First-principles data

Within r2SCAN+rVV10, the (112) surface of ScCd2Sn (P4/mmm, no. 123) is found to have a workfunction of 3.93 eV.